DFT results

Formula	Symmetry	System	Theory	Remark	Result
Sc4SnC2Se	P-6m2	neutral Sn-on-Se antisite, 32-atom cell	OFR2	-	density of states within about 0.4 eV of the Fermi energy 0.285 states/eV per atom
ZrPtS3Te	P3m1	V substituting for Pt, 1 in 4	rVV10	doubtful: the moment doesn't fit the electron count, so bands are partly filled on this k-mesh	density of states within about 0.4 eV of the Fermi energy 0.341 states/eV per atom; spin polarisation near the Fermi level 21.00 %; total spin moment m_s of the cell 0.777 μ_B; largest on-site spin moment 0.717 μ_B
Ge₅SiC	Imm2	substitutional In on the Ge site (In_Ge) (site 7 of 10), doped with 10% indium	optPBE-vdW	doubtful	density of states within about 0.4 eV of the Fermi energy 0.176 states/eV per atom
Ga₂La₂Mg	P4/mbm	-	DFT-LDA	-	density of states within about 0.4 eV of the Fermi energy 1.046 states/eV per atom
TaW₂VS₈	P3m1	neutral missing W atom (Va_W) (site 1 of 2), 36-atom supercell	rVV10	-	density of states within about 0.4 eV of the Fermi energy 0.344 states/eV per atom; spin polarisation near the Fermi level -13.89 %; largest on-site spin moment 0.840 μ_B
Co₃ZrB₂	R-3m	substitutional Ti on the Zr site (Ti_Zr) (site 1 of 2), sublattice concentration 1/6	HSE06 hybrid DFT	-	density of states within about 0.4 eV of the Fermi energy 0.289 states/eV per atom
Sn₃Pt₂Sc₃	P31m	-	r2SCAN meta-GGA	-	density of states within about 0.4 eV of the Fermi energy 0.427 states/eV per atom
Mg₄Ca₈Sr	C2/m	substitutional Hf on the Ca site (Hf_Ca) (14-fold site), sublattice concentration 1/16	HSE06 hybrid DFT	-	density of states within about 0.4 eV of the Fermi energy 0.844 states/eV per atom
Cu₂AuLa₂	P4/mbm	neutral native Cu interstitial (Cuᵢ), 30-atom supercell	mBEEF	-	density of states within about 0.4 eV of the Fermi energy 0.708 states/eV per atom
Ge₂SiC	Pm	neutral missing Si atom (v_Si) (next to 2 Ge and 2 Si), 24-atom supercell	r2SCAN meta-GGA	doubtful: the average over energy may be far from the value at the Fermi level itself, and can even change the other way	density of states within about 0.4 eV of the Fermi energy 0.125 states/eV per atom
Cu₂TiZrSi₄	P4mm	neutral missing Zr atom (v_Zr), 32-atom supercell	HSE06 hybrid DFT	-	density of states within about 0.4 eV of the Fermi energy 0.317 states/eV per atom
Ga₆PSb₅	Pm	-	DFT (PBEsol)	-	density of states within about 0.4 eV of the Fermi energy 0.055 states/eV per atom
Co2AlGe2	P-3m1	-	BEEF-vdW	-	density of states within about 0.4 eV of the Fermi energy 0.426 states/eV per atom
In₃AgAu₆	P2₁/m	neutral Ag on the In site (Ag_In) (next to 7 Au and 1 In), 40-atom supercell	DFT (PBEsol)	-	density of states within about 0.4 eV of the Fermi energy 0.317 states/eV per atom
WRu2Ir	Cmcm	-	DFT (PBEsol)	-	density of states within about 0.4 eV of the Fermi energy 0.676 states/eV per atom; shear modulus (VRH average) 215.3 GPa; isotropic Young's modulus in the Voigt–Reuss–Hill (VRH) scheme 538.4 GPa; ν_H 0.250; speed of sound (longitudinal, polycrystalline) 6.137 km/s; S-wave velocity of the polycrystalline material 3.541 km/s
NiIr₉V₂	P4/mmm	-	mBEEF	-	density of states within about 0.4 eV of the Fermi energy 0.837 states/eV per atom
InB₃P₄	P-4m2	substitutional Se on the P site (Se_P) (next to 4 B), doped with 25% selenium	LDA+SOC	-	density of states within about 0.4 eV of the Fermi energy 0.310 states/eV per atom
D019 InNi₃	-	-	r2SCAN meta-GGA	-	density of states within about 0.4 eV of the Fermi energy 0.841 states/eV per atom; spin polarisation near the Fermi level -42.07 %; largest on-site spin moment 0.296 μ_B
SnYBa₂O₆	Fm-3m	-	AM05	-	density of states within about 0.4 eV of the Fermi energy 0.779 states/eV per atom
Ga₅HfSc₂	I4mm	neutral Ga on the Hf site (Ga_Hf), 64-atom supercell	DFT (PBEsol)	-	density of states within about 0.4 eV of the Fermi energy 0.475 states/eV per atom
A15 PtMo₃	Pm-3n	substitutional Al on the Pt site (Al_Pt), sublattice concentration 1/8	GAM	-	density of states within about 0.4 eV of the Fermi energy 0.961 states/eV per atom
Pd₁₁SiIn₄	Cm	short dopant–dopant distance	HSE12s	-	density of states within about 0.4 eV of the Fermi energy 0.265 states/eV per atom
Co₆HfAs₄	P-6m2	neutral O at an interstitial site (Oᵢ), 33-atom supercell	SG4	-	density of states within about 0.4 eV of the Fermi energy 0.719 states/eV per atom
Sc₃SbSe₂	C2/c	substitutional Te on the Se site (Te_Se) (site 1 of 2), sublattice concentration 1/12	HSE06 hybrid DFT	-	density of states within about 0.4 eV of the Fermi energy 0.423 states/eV per atom
Ti2Nb2C3	P-1	-	WC	-	density of states within about 0.4 eV of the Fermi energy 0.402 states/eV per atom
Co₇Zr₄Ge₆	Im-3m	neutral Co on the Zr site (Co_Zr), 34-atom supercell	DFT (PBEsol)	-	density of states within about 0.4 eV of the Fermi energy 0.599 states/eV per atom; spin polarisation near the Fermi level -8.17 %; total spin moment m_s of the cell 1.802 μ_B; largest on-site spin moment 1.381 μ_B
AlZn₈Mg₃	Cm	neutral Al on the Mg site (Al_Mg) (next to 1 Al, 3 Mg and 12 Zn), 36-atom supercell	HSE06 hybrid DFT	-	density of states within about 0.4 eV of the Fermi energy 0.256 states/eV per atom
BaPtN	P42/mmc	-	r2SCAN meta-GGA	-	density of states within about 0.4 eV of the Fermi energy 0.292 states/eV per atom
Pd₅MnAs	P4/mmm	substitutional Ge on the As site (Ge_As), sublattice concentration 1/4	DFT (PBEsol)	-	density of states within about 0.4 eV of the Fermi energy 0.367 states/eV per atom; spin polarisation near the Fermi level 35.09 %; total spin moment m_s of the cell 17.1 μ_B; largest on-site spin moment 3.980 μ_B
AuTi₃C	Pm-3m	neutral missing C atom (v_C), 40-atom supercell	OFR2	-	density of states within about 0.4 eV of the Fermi energy 0.745 states/eV per atom
T′-La2CuO4	I4/mmm	Se substituting for O (4-fold site), 1 in 20	HSE06 hybrid DFT	-	density of states within about 0.4 eV of the Fermi energy 0.236 states/eV per atom
IrBaP	P2₁3	-	BEEF-vdW	-	density of states within about 0.4 eV of the Fermi energy 0.313 states/eV per atom